With LAK on r2SCAN geometries, we obtain for an O atom (bonded to 3 In; 3.88 Å from the defect) at interstitial H (charge +1; as a hydroxyl; nearest metals In at 2.6 Å, In at 2.6 Å, Zn at 3.7 Å, Zn at 3.7 Å and Zn at 3.8 Å) in a-InGaZnO$_4$ (low density, 4.75 g/cc) (remark: such values missed their lab check; a learned potential made the glass) a C_Q(¹⁷O) of 5.18 MHz. With HISS, we obtain for a tungsten dopant on a gallium site (WGa) in beta-gallium sesquioxide [C2/m] (on the Ga site with 6 O neighbours at a mean 2.00 Å, net spin 1 μB at charge +2 and 2 μB at charge +1) an offset ΔQ of the potential energy curve minima for charge states +2 and +1 of 1.79 amu^½ Å and a maximum ionic displacement between the +2 and +1 charge states of 0.14 Å. With r2SCAN molecular dynamics, we obtain for one impact of a neutral 25 eV He atom on bare (100) face of W (incident along the normal, on a line that passes 1.87 Å from W at the top and 0.60 Å from W 1.5 Å below the top, slab at 0 K, depths below the host's highest atom, negative above it) (remark: one trajectory, not a mean) a slab kinetic energy at 71.9 fs of 0.29 eV. With DFT (r2SCAN), we obtain for an interstitial tungsten atom ($\mathrm{W_{i}}$) in alpha-aluminum(III) oxide a tungsten Bader net charge at a total defect charge of +6 of 3.12 e, a tungsten Bader net charge at a total defect charge of +2 of 1.11 e, a tungsten Bader net charge at a total defect charge of +1 of 0.52 e, a tungsten Bader net charge at a total defect charge of 0 of -0.07 e and a tungsten Bader net charge at a total defect charge of -2 of -1.29 e. With r2SCAN-D4/SMD//B3LYP-D4, we obtain for the aqueous cleavage of the Ge-Si bond of Ge(SiH3)(OH)2-SiH3 (a cluster model of SiGe) by HF2⁻ (2 further explicit waters, etchant at 1 mol/L, an alternative to the lowest path found, associative path) (remark: this method missed its lab check; ωB97M-V's barriers for Ge and SiGe are far above those from measured etch rates) a Gibbs energy of activation at 25 °C taken as the largest increase from the reactants or any preceding minimum of 125.4 kJ mol⁻¹. With HSE06 on r2SCAN+rVV10 geometries, we obtain for Nb-doped 2H-MoSe$_2$ (P63/mmc, 12.5% of Mo sites substituted, 2.0×10²¹ cm⁻³) (bulk layered crystal, periodic array of neutral dopants, at the undoped r2SCAN+rVV10 lattice, no spin-orbit coupling) (remark: not checked against measurements) a total spin moment per impurity of 0.32 μB, a μ(Nb) of 0.06 μB and a contribution of Nb's neighbours to the magnetic moment of 0.01 μB. With B2GP-PLYP-D3(BJ)//ωB97X-D3(BJ), we obtain for LaO(g) + e⁻ → La⁻(g) + O(g) (remark: not checked against measurements; an atom's spin-orbit lowering may be too small) a thermodynamic threshold (T = 0 K) of 7.56 eV. Calculations on the VN(001)/w-AlN(0001)/VN(001) heterostructure under short-circuit boundary conditions (8 cation planes thick, rock-salt VN strained to fit the film, abrupt single-domain model) with PBEsol on r2SCAN+rVV10 geometries (remark: the same calculation in r2SCAN+rVV10 missed its lab check; the electrode is strained by up to 7.3%; an electrode reconstructed; sensitive to spin; includes any change in the interface's bonding) yield an electron barrier change ΔΦ$_n$ upon polarization switching (away from the electrode minus toward it) of -0.13 eV. With transition-state theory on optB88-vdW//r2SCAN+rVV10, we obtain for the reaction [C4H9S]* + HfCl4 → Cl* + [C4H9S]HfCl3 at a full inhibitor layer of butanethiol (bound by BuSH → C4H9S* + ½ H2; 5.6 per nm²), less one molecule per cell, on bare (100) face of TiN (1.78 nm² cell, gas at 10 Pa) (remark: not checked against measurements; from a constrained structure, not a true saddle; the constraint may raise the top; the products lie above the transition state; the reference layer relaxed to a lower form; with estimated vibrations) an Arrhenius activation energy of the reaction from the adsorbed state at 250 °C of 0.99 eV, a log10[k(250 °C)/s⁻¹] for the adsorbed precursor state reacting of 2.1 and a log10 of the reactive sticking probability at 250 °C of -11.2. Calculations on anatase TiO2 with 2 Al for Ti and 2 F for O in 8 formula units (lowest arrangement found, stress-free) with DFT-LDA (remark: the same calculation in r2SCAN+rVV10 missed its lab check; these methods wrongly put other TiO2 phases below rutile) yield an E$_{rel}$ (rutile reference) of 31.7 meV per formula unit. Calculations on a Zn atom (bonded to 5 O; 3.16 Å from the defect) at interstitial H (charge -1; as H on metal; nearest metals In at 1.8 Å, In at 2.0 Å, Zn at 3.0 Å, Zn at 3.0 Å and Zn at 3.2 Å) in amorphous In-Ga-Zn oxide (In:Ga:Zn = 1:1:4) with DFT (r2SCAN) (remark: such values missed their lab check; a learned potential made the glass; usually not the lowest form at this charge; includes a lasting rearrangement of the glass) yield a ⁶⁷Zn C_Q of -13.0 MHz and a quadrupolar asymmetry of 0.70. With hybrid DFT (HSE06), we obtain for an interstitial chlorine atom ($\mathrm{Cl_{i}}$) in rutile magnesium difluoride [P4$_2$/mnm] (remark: a lower state may be missing; a further charge may be stable; this method missed its lab check) a minimum stable charge state of -1 e. With PBE0-D3(BJ)//ωB97X-D3(BJ), we obtain for the gas-phase dissociative electron attachment e⁻ + AlMe2(OH2) → AlMe2⁻ + H2O (remark: not checked against measurements) a thermodynamic threshold (T = 0 K) of -0.26 eV. Calculations on the reaction Ru(dmbd)(CO)3 → Ru(dmbd)(CO)2* + CO* (Ru(dmbd)(CO)3 = tricarbonyl(2,3-dimethylbutadiene)ruthenium) on clean TiSi$_2$(001) with the C54 structure (1.57 nm² cell, gas at 10 Pa) with transition-state theory on rev-vdW-DF2//r2SCAN+rVV10 (remark: this method missed its lab check on sticking probabilities; other bonds change too; the slab has a lower form) yield an Arrhenius activation energy of the reaction from the adsorbed state at 250 °C of 0.46 eV, a log10[k(250 °C)/s⁻¹] for the adsorbed precursor state reacting of 8.0, a log10(k$_{rev}$/s⁻¹) at 250 °C of 8.2 and a log10 of the forward rate per site in s⁻¹ at 250 °C, ignoring the reverse reaction of 4.1. With DFT (PBEsol), we obtain for rs-MgO (16-f.u. supercell, 4 Mg replaced with Be) (one quasi-random cell, (111) film clamped to the lattice of NbN, space group P1, pseudocubic axes a ≤ b ≤ c) (remark: not checked against measurements; the rock-salt cell is probably only metastable; the rock-salt cell is far from its ideal form; for one orientation of the dopants; includes local shifts around the defects) a site-averaged Mg polar displacement δ$_a$ of 0.099 Å, an average polar displacement of Mg along b of 0.092 Å, a mean polar displacement Δ_Mg along c of 0.127 Å and an ionic dipole moment per unit volume from formal charges of 26.0 μC cm⁻². With optB88-vdW//r2SCAN+rVV10, we obtain for MoO2Cl2 adsorbed on a full inhibitor layer of butanethiol (bound by BuSH → C4H9S* + ½ H2; 6.1 per nm²) on bare Cu(111) slab (1.48 nm² cell) (remark: not checked against measurements) a molecular adsorption energy, E(surface + molecule) − E(surface) − E(molecule) of -0.64 eV. With LAK + Boltzmann transport with a constant relaxation time, we obtain for K (elemental potassium) [Cmcm] (r2SCAN structure, axes a < b < c) (remark: the same calculation in r2SCAN missed its lab check on Hall coefficients for a constant mean free path; in the main functional it relaxed into a higher symmetry) an ordinary low-field Hall coefficient R$_H$ for B ∥ a at 295 K (negative for electrons) of -4.89 ×10⁻¹⁰ m³/C, a weak-field ordinary Hall coefficient at 295 K with the magnetic field along the b axis of -4.87 ×10⁻¹⁰ m³/C, a low-field ordinary Hall coefficient R$_H$ at 295 K for B ∥ c of -4.79 ×10⁻¹⁰ m³/C and an ordinary Hall coefficient R$_0$ in the weak-field limit at 295 K, averaged over directions (negative for electron-like carriers) of -4.85 ×10⁻¹⁰ m³/C. With r2SCAN-D4//ωB97X-D3(BJ), we obtain for the ionizing electron–SnH$_2$(NH$_3$) collision producing SnH$_2$ + NH$_3$⁺ + 2e in the gas phase (remark: not checked against measurements) a thermodynamic threshold (T = 0 K) of 10.82 eV. Calculations on a neutral Mg atom interacting with a neutral Ir atom in vacuum (lowest electronic state found, relative to the separate atoms) with scalar-relativistic ωB97M-V (remark: not checked against measurements; lacks spin-orbit coupling, which matters here) yield an interatomic potential at 0.9 Å of 169.7 eV, an interatomic potential at 1 Å of 106.9 eV, an interatomic potential at 1.1 Å of 67.65 eV, an interatomic potential at 1.2 Å of 43.33 eV, an interatomic potential at 1.3 Å of 28.09 eV and an interatomic potential at 1.4 Å of 18.20 eV. With r2SCAN with half a core hole, we obtain for the O atom (of those within 4 Å) whose 1s level changes most at an O vacancy (charge 0) in amorphous multicomponent oxide with In, Ga and Zn cations in a mole ratio of 3:1:1 (remark: such values missed their lab check; a learned potential made the glass; some sites may ionize in a larger cell; some sites include a lasting rearrangement of the glass) an O K-edge onset shift relative to the same atom without the defect, averaged over 16 sites of -0.37 eV, a ΔE$_{onset}$ (O K-edge XAS, same atom with defect minus without, min over 16 sites) of -0.96 eV, a displacement of the oxygen K-edge absorption threshold energy from the same atom's defect-free value, maximum over 16 sites of 0.01 eV, a site-to-site variation in the shift of the oxygen K-edge onset (1σ, 16 sites) of 0.30 eV, a shift of the onset of the O K-edge absorption (relative to the same atom without the defect, mean over the 3 sites where it's bonded to 3 In) of -0.52 eV and a site-averaged O K-edge onset shift ΔE$_{onset}$ for O bonded to 3 In and 1 Ga (3 sites, relative to the same atom in the defect-free cell) of -0.61 eV. With DFT (r2SCAN), we obtain for an O atom (bonded to 1 In, 1 Ga and 1 Zn at 1.84 to 2.00 Å) in amorphous multicomponent oxide with In, Ga and Zn cations in a mole ratio of 3:2:1 (defect-free, quenched sample 1) (remark: such values missed their lab check; a learned potential made the glass) a C_Q(¹⁷O) of 5.44 MHz and a quadrupolar asymmetry of 0.22. Calculations on Si$_3$H$_8$ dissociation into SiH$_3$SiH$_2$ and SiH$_3$ on the Si-terminated (011) surface of MnP-type RhSi (lattice axes b < a < c) with harmonic transition-state theory on RPBE//rev-vdW-DF2 (remark: it probably has a faster way to split; only an estimate, as no saddle converged) yield a log₁₀ of the surface reaction probability per collision from the gas phase at 300 °C of -13.4. With optB88-vdW//rev-vdW-DF2, we obtain for CH$_3$CCHCCH$_3$* dissociation to CH$_3$CCHCCH$_2$* + H* over O-precovered (10.9 nm⁻²), Al-terminated θ-CuAl$_2$(001) (1.46 nm² cell) (remark: the same calculation in rev-vdW-DF2 missed its lab check on clean surfaces' barriers; the surface itself rearranges; the layer has a lower arrangement that the search missed; the barrier may be too high, as the path starts above the reactants' lowest state; the layer rearranges into a higher form than its reference, and a lower one may exist; may include a further rebuilding of the surface) a forward activation barrier from the adsorbed reactant of 1.82 eV. With ωB97M-V without VV10//ωB97X-D3(BJ), we obtain for gaseous Ba(OH) (name: hydroxobarium) (remark: not checked against measurements) an orientationally averaged static electronic polarizability of 39.9 Å^3. With transition-state theory on optB88-vdW//r2SCAN+rVV10, we obtain for H2 adsorbed on a full inhibitor layer of aniline (bound by aniline + OH* → C6H6N* + H2O; 3.6 per nm²) on native cobalt oxide, modelled as wurtzite CoO(0001) with 5.7 bridging OH/nm² (1.40 nm² cell, gas at 10 Pa) (remark: r2SCAN+rVV10 missed its lab check on layers' densities and losses; includes a rearrangement of the surface; the reference surface relaxed to a lower form; this method nearly closes the oxide's gap) a log10 θ$_{mol}$,eq (fractional, non-reactive) at 250 °C of -7.0. Calculations on gaseous TiCp(NMe2) (name: (cyclopentadienyl)(dimethylamido)titanium) with B2GP-PLYP-D3(BJ)//ωB97X-D3(BJ) (remark: not checked against measurements) yield an IP_vert of 5.74 eV and an adiabatic IP (cation undergoes rearrangement) of 5.50 eV. With RPBE//rev-vdW-DF2, we obtain for the conversion of adsorbed CH$_2$CH(C)O and adsorbed oxygen into adsorbed CHCH(C)O and adsorbed OH on Rh(211) (remark: not checked against measurements) a reaction energy at infinite separation of the adsorbed species of 0.22 eV. Calculations on a Ga atom (bonded to 5 O at 1.86 to 2.06 Å) in amorphous multicomponent oxide with In, Ga and Zn cations in a mole ratio of 2:1:2 (defect-free, quenched sample 3) with DFT (r2SCAN) (remark: such values missed their lab check; a learned potential made the glass) yield a ⁷¹Ga C_Q of -12.7 MHz and a quadrupolar asymmetry of 0.76. Calculations on substitutional Ge on the As sublattice at an anti-phase boundary on (110) in InAs (indium monoarsenide) [F$\bar{4}$3m] (after sliding sideways from the ideal structure, charge -1) with DFT (r2SCAN) yield a QTAIM charge of Ge in the site adjacent to the fault plane of -0.27 e, a nearest-neighbor distance of Ge on the site nearest the fault plane of 2.458 Å, a Q$_{Bader}$(Ge), far from the fault of -0.55 e and a nearest-neighbor distance of Ge far from the fault of 2.586 Å. With hybrid DFT (HSE06), we obtain for Pca2₁ HfO$_2$ with 9.38% Ba on cation sites, compensated by vacancies on 4.69% of O sites (stress-free, one quasi-random Hf29Ba3O61 cell) (remark: not checked against measurements; a more distorted form of the stress-free polar phase is lower) a lattice parameter a of 5.299 Å, a b-axis lattice constant of 5.076 Å and a cell parameter c of 5.158 Å. With DFT (r2SCAN), we obtain for an O atom (neighbours Ga at 1.86 Å (which has 4 O), Ga at 1.87 Å (4 O), Ga at 1.88 Å (3 O); 3.61 Å from the defect) at an O vacancy holding one H (charge 0; as H on metal; the missing O was bonded to 1 In, 1 Ga and 1 Zn; nearest metals In at 1.9 Å, Zn at 2.1 Å, Ga at 2.3 Å, In at 3.3 Å and In at 3.4 Å) in amorphous multicomponent oxide with In, Ga and Zn cations in a mole ratio of 2:3:1 (remark: not checked against measurements; a learned potential made the glass; it may ionize in a larger cell; this form is never the stable one in HSE06) a ¹⁷O isotropic hfcc of -53.3 MHz, a smallest-magnitude ¹⁷O A-tensor principal component of -45.3 MHz, an intermediate-magnitude ¹⁷O A-tensor principal component of -45.6 MHz and a ¹⁷O hyperfine coupling A$_{zz}$ (largest-magnitude principal value) of -69.0 MHz. With optB88-vdW on rev-vdW-DF2 geometries, we obtain for an ordered monolayer of the thiol C12H26S (R-SH → RS* + H*, R = dodecyl, H* on a surface anion) on pristine (101) face of TiO$_2$ in the anatase structure (3.45 molecules per nm², 2 per cell) (remark: this kind of calculation missed its lab check; such changes were mostly too negative; protons moved, so the layer isn't quite the equation's product) a vacuum level shift ΔE$_{vac}$ on coating, excluding band bending of -1.63 eV.